Calculated properties

1. LaIrAs (space group P213): r2SCAN+rVV10 cell volume per atom 22.5 A^3/atom
2. Au3Cd (space group Pm-3m): DFT-r2SCAN bandwidth of hyperbolic dispersion 0.00 eV, CIELAB chroma C*ab 13, L* 84, a* (CIE 1976 L*a*b*) 9, b* 9, lowest plasma energy Ep over electric-field directions 8.73 eV
3. Bi3Te2S (space group P-3m1): r2SCAN+rVV10 bandwidth of hyperbolic dispersion 0.00 eV, CIELAB chroma C*ab 5, L* 83, a* (CIE 1976 L*a*b*) 0.00, b* -5, solar-weighted absorptance of a planar surface 43 %
4. NaSrP (space group No. 129): r2SCAN+rVV10 ρ 3.10 g/cc, cohesive energy Ec 3.18 eV atom⁻¹
5. Sc2PtAu (space group No. 123): DFT-r2SCAN L* 71, a* (CIE 1976 L*a*b*) 11, lowest plasma energy Ep over electric-field directions 6.35 eV, quasi-static Q_LSPR (−ε1/ε2) at 633 nm 0.92, R(633 nm) 59 %, reflectance contrast between polarisations at 633 nm 1 points
6. SrMnInH6 (space group No. 216): DFT-r2SCAN ρ 5.04 g/cc, cohesive energy Ec 2.53 eV atom⁻¹
7. ScAlF6 (space group No. 149), temperature: 300: Boltzmann equation in PET-MAD (on a structure that the potential relaxed and DFT didn't) average lattice thermal conductivity at 300 K from the Boltzmann transport equation with a machine-learned potential 10.10 W/mK, κph at 300 K along the most thermally conductive direction, from the BTE using a machine learning potential (MLP) 15.00 W/mK, κL along the lowest-κ direction at 300 K (MLIP, BTE) 7.60 W/mK, ratio of largest to smallest principal lattice thermal conductivity at 300 K from the phonon Boltzmann equation with a machine-learnt potential 1.96, average lattice thermal conductivity without isotope scattering at 300 K from the Boltzmann transport equation with a machine-learned interatomic potential 10.10 W/mK, mean ratio of phonon linewidth to phonon frequency at 300 K from the Boltzmann equation with MLIP force constants 1.6 %
8. Na2Ga3N3 (space group P3m1): DFT-r2SCAN cell volume per atom 15.3 A^3/atom